crystal  symmetry  case  method  remark  result
HCOOH on am-SiO$_2$ with a surface Si-CH$_3$ concentration of 4.1×10¹⁴ cm⁻²  -  coverage 0.69 per nm², reacted: C2H5O2 (with CH3 from the surface, on Si)  ωB97M-V//r2SCAN+rVV10  not checked against measurements; one small patch, and a learned potential made the glass; other products may be lower  energy of reactive adsorption from the gas phase, negative for exothermic adsorption -1.26 eV
GaAs  No. 216  tensile axis ∥ [211], all other σ$_{ij}$ = 0  PBEsol  not checked against measurements  engineering tensile strain at peak stress 18.8 %
amorphous Al$_2$O$_3$ with 7.2 OH per 100 Å² of surface  -  reaction O-H* + MoCl5 → O-MoCl4* + HCl at a full inhibitor layer of CF3C2H4SH (bound by CF3C2H4SH + OH* → C3H4SF3* + H2O; 2.7 per nm²), less one molecule per cell,, supercell area 1.11 nm², p$_{gas}$ = 10 Pa  transition-state theory on HSE06-D3(BJ)//r2SCAN+rVV10  not checked against measurements; an unconfirmed saddle; its electronic state is in doubt; one patch of a glass that a learned potential made; the slab has a lower form; with estimated vibrations  log10 of the site-normalised net rate (s⁻¹) at 250 °C, parallel reactions not considered -2.1; log10 of the site-normalised net rate (s⁻¹) at 400 °C, parallel reactions not considered 0.4; log10 of the site-normalised net rate (s⁻¹) at 550 °C, parallel reactions not considered -0.1
amorphous InGaO_x (In/Ga = 1/1)  -  O atom (bonded to 3 Ga; 2.58 Å from the defect) at an O vacancy (charge 0; the missing O was bonded to 1 In and 2 Ga; nearest metals Ga at 1.6 Å, In at 1.6 Å, Ga at 2.7 Å, Ga at 3.0 Å and In at 3.2 Å)  HSE06 on r2SCAN geometries  such values missed their lab check; a learned potential made the glass  ¹⁷O quadrupolar coupling constant C_Q 4.91 MHz
bare Cu(111) substrate  -  ordered monolayer of the phosphonic acid C2H7O3P (R-PO(OH)2 → RPO3H* + ½ H2, R = ethyl), coverage 3.64 molecules nm⁻², 1 per surface cell  optB88-vdW on rev-vdW-DF2 geometries  this kind of calculation missed its lab check; such changes were mostly too negative; noisy by about 0.05 eV  ΔΦ -0.97 eV
rutile TiO$_2$ with 2 O replaced by N, plus 1 O vacancy, per 8 formula units  -  Imm2 symmetry, lowest in energy of the configurations tested, relaxed at zero stress, axes as in ideal rutile (a ≤ b)  PBEsol  the same calculation in PBEsol on the r2SCAN+rVV10 structure missed its lab check  electronic contribution to the permittivity along a 6.89; high-frequency dielectric constant along b 6.89; cc component of the high-frequency dielectric tensor ε$_∞$ 8.39
dissociation of adsorbed TaCl$_3$ into TaCl$_2$* and Cl* on Al-terminated Al$_3$Ta(110)  -  -  RPBE//rev-vdW-DF2  this method puts whole depositions too far uphill; may be bound too weakly, as this method favours another spin  ΔE$_r$ (each adsorbed species calculated separately) -0.15 eV
Mo monomer on Ta(110) with a quarter of the first-layer atoms replaced by Co  -  -  PBEsol  the same calculation in r2SCAN+rVV10 missed its lab check on metal adatoms; the added element's arrangement is assumed; one such structure, met by chance  adsorption energy from the isolated gas-phase atom, surface-incorporated or rearranged configuration -6.252 eV
the gas-phase reaction Ti(iBu)Cl3 → TiCl3 + iBu  -  -  r2SCAN-D4//PBE0-D3(BJ)  -  ΔH$_{diss}$(298 K) of the bond 214.7 kJ/mol
gas-phase dissociation CF2=CFCH=CH2 → CH2CHCFCF + F  -  parent molecule: 1,1,2-trifluoro-1,3-butadiene  CCSD(T)//ωB97X-D3(BJ)  not checked against measurements  bond dissociation energy D_0 5.47 eV
bare Ru(0001)  -  band of the Ru-O stretch of O bonded to Mo and Ru (one mode per cell) at the reacting site after the step MoOCl4 → MoOCl3* + Cl*, 1.0 nm² cell  PBEsol  not checked against measurements; the product may have lower forms  infrared intensity per cell for polarization perpendicular to the surface 1.2 km/mol
gaseous RuCl(NH2)  -  name: amidochlororuthenium  ωB97M-V//ωB97X-D3(BJ)  -  Ru 4d component of the MO hosting the attached electron after geometry relaxation of the anion 75 %; Ru 5s component of the MO hosting the attached electron after geometry relaxation of the anion 22 %; excess-electron orbital RMS radius (optimised anion) 1.4 angstrom
interstitial hydrogen in amorphous indium gallium zinc oxide (In:Ga:Zn = 4:1:1)  -  -1 charge state, Ga–OH–In hydroxyl, d(Ga–O) = 1.99 Å, d(In–O) = 2.23 Å, d(H···O) = 1.68 Å to the next O  r2SCAN  a learned potential made the glass; this method's wavenumbers just missed their lab check  harmonic ν(O-H) 3148 cm^-1; oxygen–hydrogen bond length 0.992 angstrom; net atomic charge of H from Bader analysis 0.61 e
reaction PtF$_6$⁺(g) → PtF$_5$(g) + F⁺(g)  -  -  ωB97M-V//ωB97X-D3(BJ)  not checked against measurements; far from the other functionals  dissociation energy at 0 K 5.42 eV
Si(100)-(2×1) with every dimer capped by one NH$_2$ and one H, the NH$_2$ groups aligned on one side of the row  -  O atom (in C5H8O2; bonded to C, and to Si of the surface; accepting an H bond from O) of reacted acetylacetone (enol) (inserted into a surface Si-Si bond), adsorption density 0.85 nm⁻²  r2SCAN ΔSCF on r2SCAN+rVV10 geometries  not checked against measurements; other products may be lower  ΔBE(O 1s) relative to gas-phase acacH (O bonded to C) -1.31 eV; initial-state part of the O 1s shift (relative to O bonded to C in gaseous Hacac) 0.55 eV; final-state (screening) part of the O 1s shift (relative to O bonded to C in gaseous Hacac) -1.86 eV
H-loss channel forming SbHBr⁻ in DEA to gaseous SbH$_2$Br  -  -  ωB97M-V//ωB97X-D3(BJ)  not checked against measurements  thermochemical threshold at 0 K 0.95 eV